First-principles data

Compound & Case & Method & Remark & Result \\
\hline
bcc-W(100) + 1 Ru adatom/cell & 161 Å² surface cell & r²SCAN & the bare face reconstructs in this cell & mean W–Ru bond distance across the interface between added atoms and substrate 2.63 Å \\
[AlCl2(H2O)4]⁺(aq) & S = 0 state in an octahedral environment & B3LYP-D4/C-PCM with no outer waters & a structure keeps a stray imaginary mode & Al-Cl distance 2.256 Å; distance from Al to the nearest coordinated water oxygen 1.953 Å; longest Al–O(H2O) bond 1.958 Å \\